Computed values

Q: What does r²SCAN+D3(BJ) give for neutral V_Ge in Si4C3Ge (Amm2, no. 38) (32-atom cell, from the pure elements) (remark: doubtful: it includes the strain energy of another functional's geometry)?
A: The energy of formation is -0.74 eV.

Task: estimate the PET-OMat-S (machine-learned potential) result for a neutral Fe vacancy (6-fold site) in Y3Fe8Ni (R-3m) (36-atom cell, from the pure elements).
Answer: energy of formation 1.37 eV

Q: What does SevenNet-0 (machine-learned potential) give for neutral Pt_Sb in PtMgLiSb (F-43m, no. 216) (32-atom cell, from the pure elements)?
A: The energy of formation is -0.24 eV.

Task: estimate the HSE06 result for neutral W_Ta (site 3 of 3) in W2Ta5Ti5 (C2/m, no. 12) (36-atom cell, from the pure elements) (remark: doubtful: it includes the strain energy of another functional's geometry).
Answer: energy of formation -0.27 eV